Calculated properties

1. PtFe3 [P4/mmm]: revPBE (remark: doubtful) mean magnitude of the group velocity on the Fermi surface 2.715 10⁵ m/s
2. L12 Pd3Fe: revPBE mean magnitude of the group velocity on the Fermi surface 3.111 10⁵ m/s, spin polarization P close to the Fermi level -46.65 %, maximum atom-resolved spin moment 3.274 μ_B; vs measured: ordered moment = 2.7 μB (Cu3Au type, for Fe)
3. TiTaRu2 [Fm-3m]: GGA-PBEsol mean magnitude of the group velocity on the Fermi surface 3.574 10⁵ m/s
4. BaCdSn2 [Amm2]: LAK (remark: doubtful) mean magnitude of the group velocity on the Fermi surface 6.506 10⁵ m/s
5. zirconium(III) nitride [P63/mmc], +1% uniaxial strain along [0001]: r²SCAN (remark: doubtful) mean magnitude of the group velocity on the Fermi surface 4.635 10⁵ m/s
6. Ni2SeS [P-6m2]: DFT-LDA mean magnitude of the group velocity on the Fermi surface 3.923 10⁵ m/s
7. rock-salt InSb [Fm-3m]: GGA-PBE (remark: doubtful) mean magnitude of the group velocity on the Fermi surface 9.609 10⁵ m/s
8. CdGeBi2 [P-4m2]: GGA-PBEsol (remark: doubtful) mean magnitude of the group velocity on the Fermi surface 5.974 10⁵ m/s
9. layered LiNiO2 [R-3m], +1.5% biaxial strain in the (0001) plane: GGA-PBEsol mean magnitude of the group velocity on the Fermi surface 1.551 10⁵ m/s, spin polarization P close to the Fermi level 99.86 %, maximum atom-resolved spin moment 0.745 μ_B
10. CsCl-type MgPd [Pm-3m]: SCAN (remark: doubtful) mean magnitude of the group velocity on the Fermi surface 7.957 10⁵ m/s
11. HfZrN2 [P-6m2]: GGA-PBEsol (remark: doubtful) mean magnitude of the group velocity on the Fermi surface 4.806 10⁵ m/s
12. AuSbS2 [C2/m], at 1 GPa: SCAN (remark: doubtful) mean magnitude of the group velocity on the Fermi surface 9.104 10⁵ m/s
13. hafnium(III) nitride [P63/mmc], +0.8% uniaxial strain along [0001]: GGA-PBEsol (remark: doubtful) mean magnitude of the group velocity on the Fermi surface 6.457 10⁵ m/s
14. AgCuIn [P3m1]: RPBE (remark: doubtful) mean magnitude of the group velocity on the Fermi surface 10.63 10⁵ m/s
15. Mo2RhPt [Pmm2], -0.8% biaxial strain in the (100) plane: r²SCAN (remark: doubtful) mean magnitude of the group velocity on the Fermi surface 4.403 10⁵ m/s
16. Pt2SbAs [P-6m2]: PW91 mean magnitude of the group velocity on the Fermi surface 6.906 10⁵ m/s
17. MnNiP2 [P-3m1]: GGA-PBE (remark: doubtful) mean magnitude of the group velocity on the Fermi surface 4.369 10⁵ m/s
18. InBPSb [Pmm2]: DFT-LDA (remark: doubtful) mean magnitude of the group velocity on the Fermi surface 6.417 10⁵ m/s
19. ThPb [Pm-3m]: GGA-PBEsol (remark: doubtful) mean magnitude of the group velocity on the Fermi surface 3.263 10⁵ m/s
20. AuSn3 [Pm-3m]: GGA-PBE mean magnitude of the group velocity on the Fermi surface 8.663 10⁵ m/s, polycrystalline shear modulus in the Voigt-Reuss-Hill approximation 5.05 GPa, E_Hill 14.72 GPa, elastic stiffness c11 60.61 GPa, elastic stiffness c12 58.82 GPa, elastic stiffness c44 12.86 GPa
21. Co2NiAl [P-6m2]: GGA-PBE mean magnitude of the group velocity on the Fermi surface 1.920 10⁵ m/s, spin polarization P close to the Fermi level -63.70 %, maximum atom-resolved spin moment 1.377 μ_B, direction-averaged ωp 4.753 eV, basal-plane Drude plasma energy ħω_p 4.856 eV, c-axis unscreened plasma energy 4.541 eV
22. Ru3Ir [Pmm2], +4.5% biaxial strain in the (001) plane, other dimensions held: GGA-PBEsol (remark: doubtful) mean magnitude of the group velocity on the Fermi surface 4.766 10⁵ m/s
23. WC-type vanadium(III) nitride: GGA-PBE mean magnitude of the group velocity on the Fermi surface 2.433 10⁵ m/s
24. full-Heusler FeCo2Ge: r²SCAN mean magnitude of the group velocity on the Fermi surface 9.886 10⁵ m/s, maximum atom-resolved spin moment 3.094 μ_B